Simulation summary

formula; symmetry; case; functional; remark; result
IGZO; P2/m; Sn-vacancy pair (Sn_Ga–Vac_O), with its cations ordered, on the O site with 2 Ga + 2 Zn neighbours at a mean 1.99 Å, net spin 0 μB at charge +3 and 1 μB at charge +2, in a metastable form at charge +3; r²SCAN; "one charge is never the lowest (negative U); the pair isn't bound at some charges; one charge would lose its carrier to a band; the carrier changes its orbital on the way; from an extrapolated curve; such barriers missed their lab check, and real ones can be far lower"; classical electron-capture energy barrier from the crossing of the configuration-coordinate curves, initial charge +3 0.07 eV
wurtzite gallium nitride; -; vacant N site, net spin 1 μB at charge +2 and 0 μB at charge +1; r²SCAN; "one charge is never the lowest (negative U); one charge would lose its carrier to a band; such barriers missed their lab check, and real ones can be far lower"; Eb,p (classical, CC diagram, q = +1 before capture) 0.27 eV
diamond cubic Si; Fd-3m; N on Si's site, net spin 1 μB at charge 0 and 0 μB at charge -1; HSE; such barriers missed their lab check, and real ones can be far lower; "classical electron-capture energy barrier from the crossing of the configuration-coordinate curves, initial charge 0 0.00 eV; Marcus barrier for electron capture in charge state 0 0.00 eV; Marcus barrier for hole capture in charge state -1 0.54 eV"
monoclinic HfO2; P21/c; Hg on Hf's site, net spin 0 μB at charge +2 and 1 μB at charge +1; HISS; "the host also self-traps holes; such barriers missed their lab check, and real ones can be far lower"; "Eb,p (classical, CC diagram, q = +1 before capture) 0.00 eV; Marcus barrier for hole capture in charge state +1 0.00 eV"
corundum (alumina); -; substitutional Ca on the Al site, net spin 2 μB at charge +1 and 1 μB at charge 0; DD-r2SCAN; "from an extrapolated curve; such barriers missed their lab check, and real ones can be far lower"; Eb,p (classical, CC diagram, q = 0 before capture) 0.01 eV
4H-silicon carbide; P63mc; substitutional Os on the Si site, on the hexagonal site of Si, net spin 0 μB at charge 0 and 1 μB at charge -1; DD-r2SCAN; such barriers missed their lab check, and real ones can be far lower; "classical electron-capture energy barrier from the crossing of the configuration-coordinate curves, initial charge 0 0.07 eV; Marcus barrier for electron capture in charge state 0 0.06 eV"
alpha-quartz SiO2; P3221; Fe on Si's site, net spin 3 μB at charge +1 and 4 μB at charge 0; DD-r2SCAN; "the carrier changes its orbital on the way; from an extrapolated curve; such barriers missed their lab check, and real ones can be far lower"; Eb,p (classical, CC diagram, q = 0 before capture) 0.09 eV
zinc-blende SiGe; -; substitutional Re on the Si site, an ordered alloy, net spin 1 μB at charge 0 and 0 μB at charge -1; HISS; such barriers missed their lab check, and real ones can be far lower; "classical electron-capture energy barrier from the crossing of the configuration-coordinate curves, initial charge 0 1.67 eV; Marcus barrier for electron capture in charge state 0 1.82 eV; Marcus barrier for hole capture in charge state -1 2.01 eV"
β-silicon nitride; -; substitutional Re on the Si site, net spin 0 μB at charge -3 and 1 μB at charge -4; r²SCAN; "one charge is never the lowest (negative U); an unsure charge correction; such barriers missed their lab check, and real ones can be far lower"; "classical electron-capture energy barrier from the crossing of the configuration-coordinate curves, initial charge -3 0.24 eV; Marcus barrier for electron capture in charge state -3 0.15 eV"
monoclinic ZrO2; P21/c; Si on Zr's site, net spin 1 μB at charge +1 and 0 μB at charge 0, in a metastable form at charge +1; HSE; "the host also self-traps holes; from an extrapolated curve; such barriers missed their lab check, and real ones can be far lower"; "Eb,p (classical, CC diagram, q = 0 before capture) 0.05 eV; Marcus barrier for hole capture in charge state 0 0.07 eV"
β-gallium oxide; C2/m; vacancy-vacancy pair (Vac_O–Vac_O), on the O site with 3 Ga neighbours at a mean 1.91 Å and the O site with 4 Ga neighbours at a mean 2.01 Å, net spin 1 μB at charge +3 and 0 μB at charge +2, in a metastable form at charge +2; HISS; "one charge is never the lowest (negative U); the pair isn't bound at some charges; the host also self-traps holes; such barriers missed their lab check, and real ones can be far lower"; "Eb,p (classical, CC diagram, q = +2 before capture) 0.24 eV; Marcus barrier for hole capture in charge state +2 0.14 eV"
wurtzite AlN; P63mc; Ge on Al's site, net spin 1 μB at charge 0 and 0 μB at charge -1; HSE; "one charge is never the lowest (negative U); one vibration describes it poorly; such barriers missed their lab check, and real ones can be far lower"; "classical electron-capture energy barrier from the crossing of the configuration-coordinate curves, initial charge 0 0.07 eV; Marcus barrier for electron capture in charge state 0 0.01 eV; Marcus barrier for hole capture in charge state -1 1.22 eV"
diamond-cubic germanium; Fd-3m; substitutional Co dopant, net spin 2 μB at charge -1 and 3 μB at charge -2; HISS; "this level is far from its measurements; such barriers missed their lab check, and real ones can be far lower"; "classical electron-capture energy barrier from the crossing of the configuration-coordinate curves, initial charge -1 1.06 eV; Marcus barrier for electron capture in charge state -1 1.85 eV; Marcus barrier for hole capture in charge state -2 0.38 eV"